Relaxed structures from a DFT study of the ligand transfer F* + SiBr4 → Br* + SiFBr3, which hands Br to a top In atom (originally bonded to 6 F) on InF3(01-12)

They can include metastable forms and reference structures, such as a clean host or a free molecule. Learned potentials proposed many of the starting structures, and made any amorphous part.

A slab (Br4F72In24Si), relaxed in r2SCAN+rVV10 with the first 24 atoms held:
101
Lattice="11.4597 0 0 5.7299 10.2496 0 0 0 27.5" pbc="T T F"
F 4.925 1.24 6.003
F 10.655 1.24 6.003
F 7.801 6.435 6
F 13.531 6.436 6
F 10.554 8.828 6.565
F 16.284 8.828 6.565
F 7.689 9.105 6.56
F 13.419 9.105 6.56
F 5.389 3.709 6.727
F 11.118 3.709 6.727
F 2.524 3.971 6.723
F 8.254 3.971 6.723
In 0.406 0.037 7.272
In 6.136 0.037 7.272
F 1.966 1.437 7.312
F 7.696 1.437 7.312
In 3.796 2.465 7.317
In 9.526 2.465 7.317
In 6.662 5.218 7.319
In 12.392 5.218 7.319
F 4.825 6.239 7.313
F 10.555 6.239 7.314
In 9 7.645 7.278
In 14.73 7.645 7.277
F 4.721 0.988 8.478
F 10.471 1.006 8.488
F 7.553 6.731 8.459
F 13.283 6.723 8.459
F 9.621 8.396 9.117
F 15.364 8.365 9.126
F 6.769 9.593 9.141
F 12.477 9.575 9.128
F 3.721 3.337 9.2
F 9.439 3.337 9.197
F 6.606 4.328 9.198
F 12.36 4.289 9.179
F 11.573 6.746 10.494
F 5.855 6.787 10.55
F 2.999 0.872 10.598
F 8.733 0.856 10.615
F 8.763 5.924 10.613
F 14.522 5.902 10.597
F 5.96 1.752 10.683
F 11.677 1.744 10.762
In 4.097 2.552 11.102
In 9.808 2.559 11.102
In 6.926 5.109 11.121
In 12.679 5.09 11.085
In 9.803 7.645 11.053
In 15.512 7.647 11.094
In 6.949 10.224 11.134
In 12.659 10.227 11.109
F 10.817 4.306 11.548
F 13.637 8.439 11.456
F 5.087 4.293 11.596
F 8.003 8.506 11.599
F 10.859 9.337 11.62
F 16.605 9.337 11.59
F 2.324 3.441 11.689
F 8.034 3.455 11.665
F 4.317 1.788 13.036
F 7.235 5.904 13.036
F 13.006 5.853 13.002
F 4.385 6.815 12.986
F 10.149 6.865 12.955
F 1.48 0.619 13.111
F 7.102 0.648 13.074
F 9.903 1.879 13.078
F 12.008 3.439 13.704
F 14.848 9.184 13.679
F 6.367 3.488 13.763
F 9.143 9.168 14.207
F 6.109 8.718 14.631
F 12.069 8.588 14.698
F 3.449 3.962 14.773
In 13.044 4.855 14.835
In 4.922 2.487 14.898
In 10.508 2.635 14.922
In 7.177 5.043 14.926
In 10.245 7.571 14.88
In 15.765 7.708 14.858
In 13.465 10.14 14.911
F 9.063 4.125 14.964
In 7.555 10.195 15.043
F 11.383 5.983 15.389
F 8.436 6.654 15.448
F 14.209 6.44 15.477
F 6.093 0.944 15.619
F 11.598 1.024 15.577
F 3.262 1.399 15.583
F 8.877 1.494 15.586
F 5.6 6.254 15.556
F 11.926 3.634 16.179
F 6.086 3.727 16.199
F 14.705 8.977 16.177
F 10.102 8.693 16.717
Br 7.539 9.396 17.569
Br 10.126 6.427 18.412
Si 9.716 8.62 18.423
Br 11.397 10.026 18.803
Br 8.752 8.733 20.484

A slab (Br4F72In24Si), relaxed in r2SCAN+rVV10 with the first 24 atoms held:
101
Lattice="11.4597 0 0 5.7299 10.2496 0 0 0 27.5" pbc="T T F"
F 4.925 1.24 6.003
F 10.655 1.24 6.003
F 7.801 6.435 6
F 13.531 6.436 6
F 10.554 8.828 6.565
F 16.284 8.828 6.565
F 7.689 9.105 6.56
F 13.419 9.105 6.56
F 5.389 3.709 6.727
F 11.118 3.709 6.727
F 2.524 3.971 6.723
F 8.254 3.971 6.723
In 0.406 0.037 7.272
In 6.136 0.037 7.272
F 1.966 1.437 7.312
F 7.696 1.437 7.312
In 3.796 2.465 7.317
In 9.526 2.465 7.317
In 6.662 5.218 7.319
In 12.392 5.218 7.319
F 4.825 6.239 7.313
F 10.555 6.239 7.314
In 9 7.645 7.278
In 14.73 7.645 7.277
F 4.726 0.989 8.481
F 10.46 0.995 8.483
F 7.561 6.717 8.464
F 13.291 6.719 8.463
F 9.63 8.366 9.128
F 15.355 8.378 9.123
F 6.771 9.578 9.119
F 12.497 9.575 9.121
F 3.714 3.323 9.207
F 9.444 3.339 9.199
F 6.62 4.304 9.187
F 12.34 4.32 9.198
F 5.831 6.76 10.508
F 11.567 6.76 10.537
F 3.013 0.862 10.628
F 8.731 0.868 10.61
F 8.788 5.904 10.624
F 14.505 5.909 10.634
F 5.949 1.757 10.715
F 11.677 1.757 10.714
In 4.088 2.562 11.124
In 9.811 2.563 11.103
In 6.935 5.108 11.095
In 12.662 5.1 11.121
In 9.787 7.648 11.094
In 15.515 7.65 11.082
In 6.938 10.231 11.095
In 12.664 10.23 11.096
F 7.923 8.454 11.484
F 13.657 8.46 11.494
F 5.088 4.308 11.576
F 10.816 4.293 11.605
F 10.867 9.344 11.585
F 16.596 9.347 11.571
F 2.305 3.44 11.681
F 8.035 3.452 11.68
F 7.249 5.924 13.002
F 12.967 5.886 13.04
F 4.435 6.892 12.993
F 10.155 6.885 13.009
F 1.374 0.628 13.071
F 7.106 0.634 13.073
F 4.263 1.843 13.089
F 9.962 1.834 13.065
F 6.307 3.509 13.742
F 9.147 9.226 13.724
F 14.894 9.246 13.719
F 12.074 3.476 13.762
F 3.349 4.02 14.82
F 9.048 4.004 14.85
In 4.872 2.589 14.943
In 10.581 2.576 14.902
In 7.21 5.018 14.87
In 12.943 4.986 14.924
In 4.354 7.763 14.874
In 10.082 7.757 14.891
F 6.202 8.756 14.897
F 11.917 8.779 14.902
In 7.734 10.185 14.925
In 13.47 10.184 14.921
F 14.195 6.551 15.448
F 5.6 6.239 15.484
F 11.351 6.25 15.503
F 8.474 6.533 15.478
F 6.174 1.108 15.635
F 11.863 1.082 15.603
F 3.261 1.445 15.616
F 9.016 1.417 15.64
F 6.106 3.796 16.204
F 11.742 3.772 16.207
F 8.97 9.009 16.204
F 14.698 8.998 16.199
Br 2.865 4.806 18.051
Br 4.831 1.857 18.52
Br 1.26 1.628 18.695
Si 2.993 2.884 19.135
Br 3.077 3.318 21.282

A slab (Br4F72In24Si), relaxed in r2SCAN+rVV10 with the first 24 atoms held:
101
Lattice="11.4597 0 0 5.7299 10.2496 0 0 0 27.5" pbc="T T F"
F 4.925 1.24 6.003
F 10.655 1.24 6.003
F 7.801 6.435 6
F 13.531 6.436 6
F 10.554 8.828 6.565
F 16.284 8.828 6.565
F 7.689 9.105 6.56
F 13.419 9.105 6.56
F 5.389 3.709 6.727
F 11.118 3.709 6.727
F 2.524 3.971 6.723
F 8.254 3.971 6.723
In 0.406 0.037 7.272
In 6.136 0.037 7.272
F 1.966 1.437 7.312
F 7.696 1.437 7.312
In 3.796 2.465 7.317
In 9.526 2.465 7.317
In 6.662 5.218 7.319
In 12.392 5.218 7.319
F 4.825 6.239 7.313
F 10.555 6.239 7.314
In 9 7.645 7.278
In 14.73 7.645 7.277
F 4.728 0.993 8.482
F 10.46 0.997 8.484
F 7.56 6.718 8.464
F 13.291 6.717 8.463
F 9.635 8.373 9.121
F 15.356 8.37 9.127
F 6.767 9.59 9.127
F 12.496 9.579 9.124
F 3.713 3.327 9.206
F 9.439 3.331 9.202
F 6.614 4.303 9.187
F 12.35 4.303 9.188
F 5.829 6.75 10.515
F 11.569 6.755 10.509
F 3.01 0.857 10.63
F 8.736 0.858 10.623
F 8.786 5.897 10.617
F 14.515 5.901 10.621
F 5.949 1.75 10.718
F 11.679 1.747 10.734
In 4.086 2.557 11.115
In 9.814 2.557 11.108
In 6.936 5.1 11.098
In 12.667 5.1 11.101
In 9.788 7.64 11.078
In 15.515 7.643 11.089
In 6.941 10.221 11.115
In 12.664 10.224 11.104
F 7.918 8.432 11.456
F 13.654 8.449 11.491
F 5.092 4.294 11.59
F 10.818 4.298 11.574
F 10.868 9.333 11.591
F 16.598 9.336 11.586
F 2.31 3.446 11.687
F 8.035 3.444 11.68
F 7.246 5.896 13.012
F 12.995 5.899 13.012
F 4.425 6.873 13.002
F 10.185 6.852 12.975
F 1.387 0.609 13.095
F 7.106 0.63 13.081
F 4.255 1.831 13.078
F 9.953 1.851 13.08
F 12.035 3.498 13.734
F 9.095 9.165 13.704
F 14.885 9.22 13.723
F 6.326 3.48 13.752
In 4.875 2.555 14.927
In 10.591 2.579 14.921
F 3.34 3.983 14.885
F 9.051 3.999 14.925
In 7.202 5 14.888
In 12.954 4.982 14.88
In 4.345 7.739 14.886
In 10.107 7.727 14.851
F 6.187 8.742 14.888
F 11.944 8.745 14.854
In 13.475 10.173 14.928
In 7.734 10.15 14.96
F 8.459 6.543 15.439
F 5.602 6.224 15.497
F 11.346 6.208 15.474
F 14.203 6.509 15.481
F 6.169 1.08 15.648
F 11.873 1.092 15.601
F 3.29 1.401 15.627
F 9.028 1.403 15.643
F 6.078 3.761 16.211
F 11.821 3.759 16.204
F 9.083 9.004 16.168
F 14.698 8.981 16.205
Br 6.862 9.646 18.21
Br 9.451 7.118 18.693
Br 4.571 0.37 18.75
Si 8.764 9.135 19.228
Br 8.359 9.178 21.385

A slab (Br4F72In24Si), relaxed in r2SCAN+rVV10 with the first 24 atoms held:
101
Lattice="11.4597 0 0 5.7299 10.2496 0 0 0 27.5" pbc="T T F"
F 4.925 1.24 6.003
F 10.655 1.24 6.003
F 7.801 6.435 6
F 13.531 6.436 6
F 10.554 8.828 6.565
F 16.284 8.828 6.565
F 7.689 9.105 6.56
F 13.419 9.105 6.56
F 5.389 3.709 6.727
F 11.118 3.709 6.727
F 2.524 3.971 6.723
F 8.254 3.971 6.723
In 0.406 0.037 7.272
In 6.136 0.037 7.272
F 1.966 1.437 7.312
F 7.696 1.437 7.312
In 3.796 2.465 7.317
In 9.526 2.465 7.317
In 6.662 5.218 7.319
In 12.392 5.218 7.319
F 4.825 6.239 7.313
F 10.555 6.239 7.314
In 9 7.645 7.278
In 14.73 7.645 7.277
F 4.724 0.992 8.482
F 10.467 1.002 8.486
F 7.555 6.721 8.463
F 13.289 6.716 8.462
F 9.626 8.374 9.126
F 15.348 8.361 9.136
F 6.775 9.594 9.133
F 12.492 9.569 9.12
F 9.455 3.34 9.198
F 3.718 3.351 9.191
F 6.611 4.304 9.183
F 12.35 4.306 9.19
F 5.84 6.781 10.541
F 11.583 6.77 10.52
F 3.001 0.881 10.613
F 8.738 0.874 10.6
F 8.793 5.923 10.611
F 14.517 5.921 10.629
F 5.962 1.769 10.678
F 11.693 1.762 10.742
In 4.099 2.571 11.089
In 9.824 2.563 11.107
In 6.942 5.112 11.083
In 12.674 5.105 11.1
In 9.805 7.654 11.087
In 15.515 7.66 11.115
In 6.948 10.233 11.122
In 12.665 10.241 11.088
F 7.966 8.484 11.54
F 13.66 8.482 11.523
F 5.096 4.308 11.58
F 10.826 4.306 11.585
F 10.862 9.365 11.588
F 16.597 9.364 11.566
F 2.323 3.452 11.679
F 8.048 3.459 11.655
F 7.132 0.674 13.047
F 4.279 1.792 13.021
F 7.258 5.892 12.986
F 12.978 5.891 13.017
F 4.384 6.922 13.038
F 10.186 6.906 13
F 1.354 0.577 13.132
F 9.957 1.864 13.082
F 6.371 3.444 13.702
F 12.061 3.453 13.742
F 14.968 9.278 13.765
F 9.138 9.218 13.906
F 3.413 4.045 14.728
F 12.015 8.685 14.73
In 7.225 4.97 14.849
In 4.879 2.551 14.855
In 10.595 2.573 14.932
F 9.099 4.027 14.93
In 12.993 4.949 14.869
In 10.17 7.703 14.912
In 13.464 10.192 14.888
In 15.782 7.745 14.962
F 6.17 8.72 15
In 7.673 10.185 15.02
F 5.568 6.129 15.373
F 8.457 6.545 15.362
F 11.376 6.148 15.492
F 14.194 6.495 15.522
F 6.081 1.008 15.585
F 8.978 1.449 15.628
F 3.192 1.543 15.55
F 11.798 1.062 15.697
F 6.108 3.694 16.153
F 11.887 3.718 16.208
F 14.573 8.998 16.209
Br 9.12 9.031 16.982
F 4.827 7.46 17.519
Br 3.696 4.672 18.217
Br 7.188 5.705 18.402
Si 5.097 6.304 18.581
Br 4.741 7.188 20.541

A slab (Br4F72In24Si), relaxed in r2SCAN+rVV10 with the first 24 atoms held:
101
Lattice="11.4597 0 0 5.7299 10.2496 0 0 0 27.5" pbc="T T F"
F 4.925 1.24 6.003
F 10.655 1.24 6.003
F 7.801 6.435 6
F 13.531 6.436 6
F 10.554 8.828 6.565
F 16.284 8.828 6.565
F 7.689 9.105 6.56
F 13.419 9.105 6.56
F 5.389 3.709 6.727
F 11.118 3.709 6.727
F 2.524 3.971 6.723
F 8.254 3.971 6.723
In 0.406 0.037 7.272
In 6.136 0.037 7.272
F 1.966 1.437 7.312
F 7.696 1.437 7.312
In 3.796 2.465 7.317
In 9.526 2.465 7.317
In 6.662 5.218 7.319
In 12.392 5.218 7.319
F 4.825 6.239 7.313
F 10.555 6.239 7.314
In 9 7.645 7.278
In 14.73 7.645 7.277
F 4.721 0.988 8.481
F 10.462 0.995 8.483
F 7.565 6.716 8.465
F 13.29 6.716 8.463
F 9.619 8.384 9.123
F 15.359 8.364 9.129
F 6.765 9.586 9.134
F 12.498 9.571 9.115
F 3.722 3.349 9.193
F 9.449 3.332 9.203
F 6.6 4.326 9.2
F 12.355 4.296 9.182
F 5.84 6.772 10.544
F 11.566 6.757 10.496
F 2.992 0.875 10.603
F 8.75 0.863 10.627
F 14.528 5.902 10.612
F 5.958 1.766 10.675
F 11.679 1.754 10.737
F 8.767 5.926 10.655
In 4.09 2.56 11.089
In 9.82 2.569 11.119
In 6.923 5.103 11.124
In 12.675 5.107 11.087
In 15.511 7.65 11.1
In 9.799 7.658 11.078
In 6.937 10.23 11.12
In 12.666 10.239 11.084
F 13.643 8.455 11.47
F 5.09 4.28 11.628
F 10.824 4.316 11.571
F 7.965 8.491 11.558
F 16.6 9.341 11.592
F 10.859 9.368 11.573
F 2.313 3.448 11.675
F 8.035 3.444 11.663
F 4.29 1.794 13.024
F 7.181 5.857 13.047
F 13.002 5.911 12.992
F 4.404 6.861 13.009
F 10.207 6.939 12.99
F 1.371 0.623 13.11
F 7.102 0.645 13.053
F 9.963 1.893 13.099
F 12.034 3.484 13.736
F 14.874 9.202 13.701
F 6.424 3.431 13.787
F 9.174 9.274 13.906
F 3.424 4.064 14.702
In 13.004 4.966 14.842
F 12.025 8.673 14.823
In 4.876 2.549 14.863
In 4.329 7.734 14.889
In 10.158 7.726 14.905
F 6.14 8.778 14.873
In 13.465 10.174 14.891
In 10.585 2.615 14.959
F 9.079 4.052 15.005
In 7.19 4.995 14.957
In 7.664 10.212 14.996
F 8.428 6.614 15.282
F 11.356 6.142 15.434
F 3.18 1.563 15.547
F 5.608 6.253 15.548
F 14.204 6.503 15.52
F 6.1 1.019 15.603
F 8.973 1.428 15.572
F 11.79 1.089 15.697
F 5.985 3.743 16.208
F 11.921 3.75 16.204
F 14.689 9.003 16.192
Br 9.048 9.04 16.972
F 8.014 5.097 17.463
Br 9.567 2.612 18.372
Si 8.942 4.679 18.687
Br 10.654 6.018 18.738
Br 7.725 4.861 20.483
